{"compound": "BaSc2Mg", "space_group": "Fm-3m", "method": "GGA-PBEsol", "electronic density of states near the Fermi level (within about 0.2 eV) [states/eV per atom]": 2.153, "mean Fermi speed [10⁵ m/s]": 1.578, "Voigt–Reuss–Hill shear modulus [GPa]": 11.27, "Young's modulus (Voigt–Reuss–Hill average) [GPa]": 30.16, "second-order elastic constant C11 [GPa]": 34.20, "second-order elastic constant C12 [GPa]": 29.47}
{"compound": "B2 RuAl", "space_group": "Pm-3m", "method": "LDA", "electronic density of states near the Fermi level (within about 0.4 eV) [states/eV per atom]": 0.753}
{"compound": "AuPSeS", "space_group": "P1", "method": "LDA", "remark": "doubtful: it includes the strain energy of another functional's geometry", "energy of mixing ΔE_mix (reference states: AuPS₂ and AuPSe₂, both in space group Cm) [meV per atom]": 4.077}
{"compound": "orthorhombic AsGaInSb", "space_group": "Pmn2₁", "method": "N12-SX", "calculated E_gap [eV]": 0.00}
{"compound": "trigonal Bi₂O₆Sr", "space_group": "P3̄1m", "system": "at 9 GPa", "method": "r²SCAN", "frequency of the lowest Γ-point optical mode (negative values denote imaginary frequencies) [cm⁻¹]": 73.40, "mean high-frequency relative permittivity": 4.127, "zero-frequency electronic refractive index (directional average)": 2.031, "optical birefringence (extraordinary minus ordinary)": -0.272}
{"compound": "monoclinic Hf₂HgPt₂Zn", "space_group": "C2/m", "system": "+1.6% biaxial strain in the (001) plane", "method": "r²SCAN", "largest Zn–ligand distance in the first coordination shell [angstrom]": 3.269, "strain along the (001) plane normal [%]": -1.478}
{"compound": "tetragonal Al₂OY₄", "space_group": "I4/mmm", "method": "HSE", "V/N [Å3/atom]": 24.1}
{"compound": "BaYZn4", "space_group": "C2/m", "method": "r²SCAN", "V/N [Å3/atom]": 23.8}
{"compound": "tetragonal In₂LaMgZn", "space_group": "I4mm", "method": "r²SCAN", "E_f [eV/atom]": -0.42}
{"compound": "orthorhombic Cu₂Rb₂SSe", "space_group": "Amm2", "system": "on the lattice of Cs2Cu2SSe", "method": "r²SCAN", "frequency of the lowest Γ-point optical mode (negative values denote imaginary frequencies) [cm⁻¹]": 31.28, "mean high-frequency relative permittivity": 3.725, "zero-frequency electronic refractive index (directional average)": 1.930}
{"compound": "MgLaAuP2", "space_group": "P3m1", "method": "PET-OMAD-S (machine-learned potential)", "remark": "without LO-TO splitting", "ω_max(Γ) [cm⁻¹]": 329}
{"compound": "NbVAu2Al2", "space_group": "C2/m", "method": "GGA-PBEsol", "electronic density of states near the Fermi level (within about 0.4 eV) [states/eV per atom]": 0.762, "spin polarisation of the electronic states near the Fermi level [%]": 16.23, "highest zone-center phonon frequency of the computed cell [cm⁻¹]": 329.8, "highest spin magnetic moment among all atomic sites [μ_B]": 1.713, "energy of mixing ΔE_mix (reference states: NbAuAl and VAuAl, both in space group P63/mmc) [meV per atom]": -14.92}
{"compound": "trigonal Ca₃P₂", "space_group": "P3̄m1", "method": "GGA-PBEsol", "V/N [Å3/atom]": 25.2}
{"compound": "orthorhombic Cd₂MgO₄Zn", "space_group": "Imma", "method": "MACE-MPA-0 (machine-learned potential)", "V/N [Å3/atom]": 11.7}
{"compound": "tetragonal BaO₅Sr₄", "space_group": "I4/mmm", "method": "r2SCAN+D4", "E_f [eV/atom]": -2.96}
{"compound": "WPtCu", "space_group": "P4/nmm", "system": "+2% biaxial strain in the (110) plane", "method": "GGA-PBEsol", "frequency of the lowest Γ-point optical mode (negative values denote imaginary frequencies) [cm⁻¹]": 51.96}